Computed values

FeNdRa2O5 [P21/c] / r²SCAN+U / formation enthalpy -2.78 eV atom⁻¹